First-principles data

formula, symmetry, case, functional, remark, highest Γ-point phonon frequency [cm-1]
Ba2OPo, P4/nmm, -, LDA, without LO-TO splitting, 393
CaRu2Sb2, I4/mmm, keeping the LaRu2Sb2 lattice, r²SCAN, without LO-TO splitting, 247
Sr6AsN, C2/m, -, LDA, without LO-TO splitting, 316
LaSeO3H, P21/m, on the lattice of LaSeO3F, PBEsol, without LO-TO splitting, 1094